Computed values

Mo1 Ru3 Si3 Ta2 (space group Amm2) by DFT-r2SCAN -> lattice parameter a 3.755 Å, unit-cell parameter b 10.77 Å, c lattice constant 6.407 Å, density 10.83 g/cc, average nearest-neighbour interatomic distance 2.494 Å
Ba3V2AlO9 (space group Cm) by PBE+U -> lattice parameter a 9.852 Å, unit-cell parameter b 5.614 Å, c lattice constant 6.938 Å, cell angle beta (conventional cell) 90.80 °
BaZrAl8 (space group C2/m) by DFT-r2SCAN -> lattice parameter a 11.88 Å, unit-cell parameter b 4.582 Å, c lattice constant 8.118 Å, density 3.562 g/cc, average nearest-neighbour interatomic distance 2.707 Å, cell angle beta (conventional cell) 110.4 °
Al12 Mo2 Nb1 Ta1 (space group Pmmm), -1.2% uniaxial strain along [100] by DFT-r2SCAN -> lattice parameter a 3.746 Å, unit-cell parameter b 7.712 Å, c lattice constant 8.423 Å, density 5.388 g/cc, average nearest-neighbour interatomic distance 2.677 Å, min. Mo–1NN distance 2.619 Å
Mg2 N4 Si1 Sn1 (space group I-4) by DFT-PBEsol -> lattice parameter a 4.711 Å, c lattice constant 8.798 Å, density 4.277 g/cc, average nearest-neighbour interatomic distance 1.885 Å, min. Mg–1NN distance 2.074 Å, first-shell Mg bond distance (max.) 2.115 Å
Ti3Te4 (space group C2/m), -0.5% biaxial strain in the (001) plane by DFT-PBE -> lattice parameter a 14.33 Å, unit-cell parameter b 3.791 Å, c lattice constant 7.090 Å, density 6.451 g/cc, average nearest-neighbour interatomic distance 2.755 Å, min. Ti–1NN distance 2.715 Å
Ag1 Cl6 Cs2 Ga1 (space group P4/mmm), at 1 GPa by DFT-PBEsol -> lattice parameter a 5.015 Å, c lattice constant 10.22 Å, density 4.240 g/cc, average nearest-neighbour interatomic distance 2.640 Å, min. Ag–1NN distance 2.508 Å, first-shell Ag bond distance (max.) 2.508 Å
Fe9 Sm1 Zn2 (space group P6_3/mmc) by DFT-PBE -> lattice parameter a 4.940 Å, c lattice constant 15.52 Å
Al1 As2 B1 (space group R3m) by DFT (LDA) -> lattice parameter a 3.655 Å, c lattice constant 18.50 Å, density 4.369 g/cc, average nearest-neighbour interatomic distance 2.166 Å, min. As–1NN distance 2.058 Å, first-shell As bond distance (max.) 2.450 Å
Al2 As3 Ga1 In3 P3 (space group Cm) by DFT-PBEsol -> lattice parameter a 7.078 Å, unit-cell parameter b 12.26 Å, c lattice constant 7.065 Å, density 4.516 g/cc, average nearest-neighbour interatomic distance 2.428 Å, cell angle beta (conventional cell) 109.5 °
Ga2 Li2 S1 Se3 (space group Cm), +2% biaxial strain in the (001) plane by DFT-PBEsol -> lattice parameter a 13.65 Å, unit-cell parameter b 4.007 Å, c lattice constant 6.680 Å, density 3.911 g/cc, average nearest-neighbour interatomic distance 2.353 Å, min. Ga–1NN distance 2.277 Å
cuprite (copper(I) oxide) by DFT-PBE -> lattice parameter a 4.309 Å, density 5.942 g/cc, average nearest-neighbour interatomic distance 1.866 Å [expt.: a = 4.27 Å (cuprite), density 6 g/cm³ (cubic)]